Computed values

YNbO2(SeO3)2 (Cmce, #64), substitutional hafnium impurity at the niobium site by the study of a defect (r²SCAN, along one configuration coordinate) → full width at half height of the defect luminescence band at 300 K 0.71 eV, defect electron-phonon coupling strength (Huang-Rhys S) 21.1
Ba3ScBi3 (Cmce, #64), substitutional zinc impurity at the scandium site by the study of a defect (r²SCAN+rVV10, along one configuration coordinate) → full width at half height of the defect luminescence band at 300 K 0.24 eV, defect electron-phonon coupling strength (Huang-Rhys S) 18.4
β-Zn2V2O7 (C2/m, #12), substitutional germanium impurity at the vanadium site by the study of a defect (r²SCAN, along one configuration coordinate) → full width at half height of the defect luminescence band at 300 K 0.68 eV, defect electron-phonon coupling strength (Huang-Rhys S) 30.2
AlN, substitutional arsenic impurity at the nitrogen site by the study of a defect (r²SCAN, along one configuration coordinate) → full width at half height of the defect luminescence band at 300 K 0.54 eV, defect electron-phonon coupling strength (Huang-Rhys S) 8.4